First-principles data

[r²SCAN+U] LiNbO3-type NiTiO3: NN Ti–O separation = 1.86 Å, NN Ni–O separation = 2.04 Å